First-principles data

- hydroxylated α-cristobalite SiO2(101) (single silanols, 4.9 OH/nm²), band of the bend of OH bonded to Si (mixed with the motion of the slab's own bonds; one mode per cell) at the reacting site after the step O-SiMe3* + SiH2Cl2 → O-SiH2Cl* + SiMe3Cl (earlier: SiMe3(NMe2) binds at O-H and loses NMe2 as HNMe2), cell area 1.6 nm²: rev-vdW-DF2 (remark: not checked against measurements; the product may have lower forms; less sure, as it couples to atoms that were held) infrared intensity I⊥ (per cell, field perpendicular to the surface plane) 37 km/mol